First-principles data

[ωB97M-V/SMD//B3LYP-D4 with 12 explicit outer waters] uptake of dissolved NH2OH by the aqueous [Au(H2O)2]⁺ cation to form [Au(NH2OH)(H2O)]⁺ with loss of one H2O, ligand, in any protonation state: hydroxylamine (remark: this method missed its lab check; the method's mean absolute error on like measurements is 1.8 log units): log10 K_assoc at T = 25 °C = 9.3, ΔG°_rxn(25 °C) = -52.9 kJ/mol
[ωB97M(2)//PBE0-D3(BJ)] gas-phase reaction Ir(hfac)(cod) + H2 → IrH(cod) + Hhfac, cod: 1,5-cyclooctadiene, hfac: hexafluoroacetylacetonato (remark: not checked against measurements; the saddle lies below the separated products; oxidative addition wasn't searched): ΔH‡ (298 K), one step, relative to separated reactants = 108.6 kJ/mol
[r²SCAN+rVV10] TiN(111), with a full layer of NH in the places of the next N, reaction N-H* + Hf(NMe2)4 → N-Hf(NMe2)3* + HNMe2 (first ligand exchange), periodic surface cell, 0.93 nm² (remark: this method missed its lab check on barriers; crowded by its periodic images; includes a rearrangement after desorption): overall energy barrier including desorption (largest rise from any state to a later one) = 0.69 eV
[PBEsol] Mo (Im-3m), randomly placed interstitial C atoms, 3.0 per 100 lattice sites: density of states at the Fermi level = 0.63 states/(eV atom)